Formula & Symmetry & Theory & Bulk modulus [GPa] \\
\hline
cubic Co$_4$IrTa & #216 & PET-OMat-S (machine-learned potential) & 196 \\
Hf3Se2 & I4/mmm & HSE06+D3(BJ) & 101 \\